Q: What does HSE06 give for NbZn in P4/nmm?
A: The computed bandgap is 0.00 eV.

Task: estimate the r2SCAN result for Cd substituting for Ga (site 2 of 2) in hexagonal Ga2S3 in P61 (1 in 12).
Answer: computed HOMO-LUMO energy gap ΔEHL 0.753 eV